formula & system & theory & remark & result \\
\hline
entrance-channel complex of the gas-phase CuCl + CH$_3$OH → Cu(CH$_3$O) + HCl protolysis & singlet & ωB97X-D3(BJ) & - & entropy at 298 K and 1 bar relative to the separated reactants -129.6 J/(mol K); total Hirshfeld charge on the first reactant's atoms -0.21 e \\
reactant complex of the gas-phase oxidative addition RhCp + SiH2Cl2 → RhH(SiHCl2)Cp & triplet & ωB97X-D3(BJ) & - & entropy at 298 K and 1 bar relative to the separated reactants -138.5 J/(mol K); Rh-Cl distance (shorter additional bond between the two reactants) 2.46 Å; Rh-Cl Mayer bond order (shorter additional bond between the two reactants) 0.47; Rh-Cl distance (longer additional bond between the two reactants) 2.61 Å; Rh-Cl Mayer bond order (longer additional bond between the two reactants) 0.36; total Hirshfeld charge on the first reactant's atoms 0.15 e \\
reactant complex of the gas-phase reaction Hf(CH3)2Cp2 + Si(OH)2(OSiH3)2 → Hf(OSi(OH)(OSiH3)2)(CH3)2Cp + CpH & singlet; second reactant: a molecular model of a geminal silanol; surface modeled: silica & ωB97X-D3(BJ) & - & entropy at 298 K and 1 bar relative to the separated reactants -191.0 J/(mol K); total Hirshfeld charge on the first reactant's atoms 0.04 e \\
reactant complex of the gas-phase abstraction Rh(EtCp)(chd) + H → Rh(cyclo[C(CHCH3)CHCHCHCH])(chd) + H2 & doublet; chd: 1,3-cyclohexadiene & ωB97X-D3(BJ) & - & entropy at 298 K and 1 bar relative to the separated reactants -90.3 J/(mol K); Rh-H distance (additional bond between the two reactants) 1.56 Å; Rh-H Mayer bond order (additional bond between the two reactants) 0.88; total Hirshfeld charge on the first reactant's atoms 0.10 e; net spin population on the first reactant's atoms 0.98 \\
product complex for the gas-phase ligand-exchange reaction NbF₅ + AlCl₃ → NbClF₄ + AlCl₂F & spin multiplicity 1 & ωB97X-D3(BJ) & - & entropy at 298 K and 1 bar relative to the separated reactants -169.0 J/(mol K); F-Al distance (additional bond between the two reactants) 1.79 Å; F-Al Mayer bond order (additional bond between the two reactants) 0.64; total Hirshfeld charge on the first reactant's atoms 0.01 e \\
the product complex of the gas-phase ligand exchange MoCl5 + SiH(CH3)3 → MoHCl4 + SiCl(CH3)3 & doublet & ωB97X-D3(BJ) & - & entropy at 298 K and 1 bar relative to the separated reactants -163.9 J/(mol K); total Hirshfeld charge on the first reactant's atoms -0.19 e; net spin population on the first reactant's atoms 1.02 \\
product complex (PC) for the abstraction RuOF$_4$(g) + CH$_3$(g) → RuOF$_3$(g) + CH$_3$F(g) & doublet & ωB97X-D3(BJ) & - & entropy at 298 K and 1 bar relative to the separated reactants -109.3 J/(mol K); total Hirshfeld charge on the first reactant's atoms -0.24 e; net spin population on the first reactant's atoms 1.00 \\
gas-phase Co(CH$_2$CHCH$_2$)(CO)$_3$ + Si$_2$H$_6$ silylation product complex before separation into Co(SiH$_3$)(CO)$_3$ and SiH$_3$CH$_2$CHCH$_2$ & singlet & ωB97X-D3(BJ) & - & entropy at 298 K and 1 bar relative to the separated reactants -172.5 J/(mol K); C-Si distance (additional bond between the two reactants) 2.62 Å; C-Si Mayer bond order (additional bond between the two reactants) 0.13; total Hirshfeld charge on the first reactant's atoms -0.02 e \\
entrance-channel complex of the gas-phase WCl$_5$ + N$_2$H$_4$ → W(NH$_2$NH)Cl$_4$ + HCl protolysis & doublet & ωB97X-D3(BJ) & - & entropy at 298 K and 1 bar relative to the separated reactants -159.5 J/(mol K); total Hirshfeld charge on the first reactant's atoms -0.25 e; net spin population on the first reactant's atoms 1.00 \\
the reactant complex of the gas-phase abstraction RuF5 + H → RuF4 + HF & quintet & ωB97X-D3(BJ) (ωB97X-V for some structures) & - & entropy at 298 K and 1 bar relative to the separated reactants -102.6 J/(mol K) \\
product complex for the gas-phase ligand-exchange reaction TiBr₄ + AlCl₃ → TiBr₃Cl + AlBrCl₂ & spin multiplicity 1 & ωB97X-D3(BJ) & - & entropy at 298 K and 1 bar relative to the separated reactants -149.3 J/(mol K); Ti-Cl distance (additional bond between the two reactants) 2.48 Å; Ti-Cl Mayer bond order (additional bond between the two reactants) 0.61; total Hirshfeld charge on the first reactant's atoms -0.05 e \\
pre-reaction complex of the gas-phase oxidative addition RuCl₂(CO)₂ + Si₂H₆ → Ru(SiH₃)₂Cl₂(CO)₂ & spin multiplicity 1 & ωB97X-D3(BJ) & - & entropy at 298 K and 1 bar relative to the separated reactants -172.7 J/(mol K); Ru-H distance (additional bond between the two reactants) 1.87 Å; Ru-H Mayer bond order (additional bond between the two reactants) 0.23; total Hirshfeld charge on the first reactant's atoms -0.19 e \\
gas-phase adduct of NbF$_5$ with SiH$_2$Cl$_2$ preceding the silylation step that forms Nb(SiHCl$_2$)F$_4$ and HF & singlet & ωB97X-D3(BJ) & - & entropy at 298 K and 1 bar relative to the separated reactants -146.9 J/(mol K); Nb-Cl distance (additional bond between the two reactants) 2.79 Å; Nb-Cl Mayer bond order (additional bond between the two reactants) 0.35; total Hirshfeld charge on the first reactant's atoms -0.15 e \\
reactant complex of the gas-phase reaction MoO2Br2 + cyclo[NHSiH2NHSiH2] → MoO2(cyclo[NSiH2NHSiH2])Br + HBr & singlet; second reactant: a molecular model of a silazane ring of two Si; surface modeled: silicon nitride & ωB97X-D3(BJ) & a structure keeps a stray imaginary mode & entropy at 298 K and 1 bar relative to the separated reactants -175.9 J/(mol K) \\
gas-phase WOF$_4$ + SiH$_4$ silylation product complex before separation into WO(SiH$_3$)F$_3$ and HF & singlet & ωB97X-D3(BJ) & - & entropy at 298 K and 1 bar relative to the separated reactants -107.5 J/(mol K); total Hirshfeld charge on the first reactant's atoms -0.22 e \\
reactant complex of the gas-phase reaction Ru(tmm)(CO)2 + Si(OH)(CH3)(OSiH3)2 → RuH(OSi(CH3)(OSiH3)2)(tmm)(CO)2 & singlet; second reactant: a molecular model of a silanol beside a methyl; surface modeled: a low-k organosilicate; tmm: trimethylenemethane & ωB97X-D3(BJ) & - & entropy at 298 K and 1 bar relative to the separated reactants -209.5 J/(mol K); Ru-Si distance (additional bond between the two reactants) 2.45 Å; Ru-Si Mayer bond order (additional bond between the two reactants) 0.62; Ru-H distance (additional bond between the two reactants) 1.64 Å; Ru-H Mayer bond order (additional bond between the two reactants) 0.50; C-Si distance (additional bond between the two reactants) 2.79 Å \\
the reactant complex of the gas-phase reaction CH3CH2OH + Si(OH)3(Si(OH)3) → SiH(OH)3 + Si(OH)3(OCH2CH3) & singlet; second reactant: a molecular model of an oxygen vacancy, which is an Si-Si bond; surface modeled: silica & ωB97X-D3(BJ) & - & entropy at 298 K and 1 bar relative to the separated reactants -169.1 J/(mol K); total Hirshfeld charge on the first reactant's atoms 0.05 e \\
entrance-channel complex of the gas-phase NbBr$_5$ + AlH(CH$_3$)$_2$ → NbHBr$_4$ + Al(CH$_3$)$_2$Br exchange reaction & singlet & ωB97X-D3(BJ) & - & entropy at 298 K and 1 bar relative to the separated reactants -162.4 J/(mol K); total Hirshfeld charge on the first reactant's atoms 0.28 e \\
gas-phase encounter complex of MoCl$_5$ and SiF(OSiH$_3$)$_3$ leading to MoCl$_4$F and SiCl(OSiH$_3$)$_3$ & doublet; second reactant: a molecular model of a fluoride; surface modeled: silica & ωB97X-D3(BJ) & - & entropy at 298 K and 1 bar relative to the separated reactants -190.9 J/(mol K); total Hirshfeld charge on the first reactant's atoms 0.02 e; net spin population on the first reactant's atoms 0.99 \\
the reactant complex of the gas-phase ligand exchange AlCl3 + SiH3N(CH3)2 → Al(N(CH3)2)Cl2 + SiH3Cl & singlet & ωB97X-D3(BJ) & - & entropy at 298 K and 1 bar relative to the separated reactants -180.5 J/(mol K); total Hirshfeld charge on the first reactant's atoms -0.31 e \\
entrance-channel complex of the gas-phase MoOF$_4$ + Al(CH$_3$)$_3$ → MoO(CH$_3$)F$_3$ + Al(CH$_3$)$_2$F exchange reaction & singlet & ωB97X-D3(BJ) & - & entropy at 298 K and 1 bar relative to the separated reactants -144.1 J/(mol K); total Hirshfeld charge on the first reactant's atoms 0.21 e \\
pre-reaction complex for the gas-phase abstraction reaction RhCl(CO)$_2$ + H → Rh(CO)$_2$ + HCl & doublet & ωB97X-D3(BJ) & - & entropy at 298 K and 1 bar relative to the separated reactants -95.9 J/(mol K); Rh-H distance (additional bond between the two reactants) 1.56 Å; Rh-H Mayer bond order (additional bond between the two reactants) 0.92; total Hirshfeld charge on the first reactant's atoms 0.08 e; net spin population on the first reactant's atoms 0.97 \\
product complex of the gas-phase silylation Ni(CH2CHCH2)Cp + Si2H6 → Ni(SiH3)Cp + SiH3CH2CHCH2 & singlet & ωB97X-D3(BJ) & - & entropy at 298 K and 1 bar relative to the separated reactants -172.1 J/(mol K); C-Si distance (additional bond between the two reactants) 2.88 Å; C-Si Mayer bond order (additional bond between the two reactants) 0.13; total Hirshfeld charge on the first reactant's atoms 0.02 e \\
the reactant complex of the gas-phase reaction MoOF4 + cyclo[OSiH2OSiH2OSiH2OSiH2] → MoO(OSiH2OSiH2OSiH2OSiH2F)F3 & singlet; second reactant: a molecular model of a siloxane ring of four Si; surface modeled: silica & ωB97X-D3(BJ) & - & entropy at 298 K and 1 bar relative to the separated reactants -188.1 J/(mol K); total Hirshfeld charge on the first reactant's atoms 0.00 e \\
entrance-channel complex of the gas-phase RhF$_6$ + SiH$_2$Cl$_2$ → RhHF$_5$ + SiHCl$_2$F exchange reaction & quartet & ωB97X-D3(BJ) & - & entropy at 298 K and 1 bar relative to the separated reactants -124.9 J/(mol K); F-Cl distance (additional bond between the two reactants) 2.16 Å; F-Cl Mayer bond order (additional bond between the two reactants) 0.40; total Hirshfeld charge on the first reactant's atoms -0.44 e; net spin population on the first reactant's atoms 2.37 \\
the reactant complex of the gas-phase ligand exchange MoOF4 + SiH3N(CH3)2 → MoO(N(CH3)2)F3 + SiH3F & singlet & ωB97X-D3(BJ) & - & entropy at 298 K and 1 bar relative to the separated reactants -187.5 J/(mol K); total Hirshfeld charge on the first reactant's atoms -0.11 e \\
product complex of the gas-phase ligand exchange SiH2Cl2 + Al(N(CH3)2)3 → SiH2ClN(CH3)2 + Al(N(CH3)2)2Cl & singlet & ωB97X-D3(BJ) & - & entropy at 298 K and 1 bar relative to the separated reactants -200.8 J/(mol K); Si-N distance (additional bond between the two reactants) 2.05 Å; Si-N Mayer bond order (additional bond between the two reactants) 0.53; total Hirshfeld charge on the first reactant's atoms -0.31 e \\
reactant complex of the gas-phase ligand exchange Ru(dmpd)2 + Al(CH3)3 → Ru(dmpd)(CH3) + Al(dmpd)(CH3)2 & singlet; dmpd: 2,4-dimethylpentadienyl & ωB97X-D3(BJ) & - & entropy at 298 K and 1 bar relative to the separated reactants -176.7 J/(mol K); total Hirshfeld charge on the first reactant's atoms 0.18 e \\
reactant complex of the gas-phase reaction Si(CH3)2(N(CH3)2)2 + SiF(OH)(OSiH3)2 → Si(CH3)2(N(CH3)2)(OSiF(OSiH3)2) + HN(CH3)2 & singlet; second reactant: a molecular model of a silanol beside a fluoride; surface modeled: silica & ωB97X-D3(BJ) & - & entropy at 298 K and 1 bar relative to the separated reactants -200.7 J/(mol K); total Hirshfeld charge on the first reactant's atoms 0.18 e \\
an intermediate of the gas-phase ligand exchange Ti(N(CH3)2)3Cp + BH3 → TiH(N(CH3)2)2Cp + BH2N(CH3)2 & singlet, with both the old and the new bonds & ωB97X-D3(BJ) & - & entropy at 298 K and 1 bar relative to the separated reactants -199.4 J/(mol K); Ti-B distance (additional bond between the two reactants) 2.55 Å; Ti-B Mayer bond order (additional bond between the two reactants) 0.20; total Hirshfeld charge on the first reactant's atoms 0.28 e \\
an intermediate of the gas-phase ligand exchange Ni(CH2CHCH2)2 + BH3 → NiH(CH2CHCH2) + BH2CH2CHCH2 & singlet, with both the old and the new bonds & ωB97X-D3(BJ) & - & entropy at 298 K and 1 bar relative to the separated reactants -146.4 J/(mol K); Ni-B distance (additional bond between the two reactants) 2.15 Å; Ni-B Mayer bond order (additional bond between the two reactants) 0.34; Ni-H distance (additional bond between the two reactants) 2.00 Å; Ni-H Mayer bond order (additional bond between the two reactants) 0.13; total Hirshfeld charge on the first reactant's atoms 0.25 e \\
intermediate in the insertion reaction ZrF$_4$ + SiCl$_2$ → Zr(SiCl$_2$F)F$_3$ in the gas phase & singlet, with both the old and the new bonds & ωB97X-D3(BJ) & - & entropy at 298 K and 1 bar relative to the separated reactants -161.2 J/(mol K); Zr-Cl distance (additional bond between the two reactants) 2.68 Å; Zr-Cl Mayer bond order (additional bond between the two reactants) 0.41; total Hirshfeld charge on the first reactant's atoms -0.14 e \\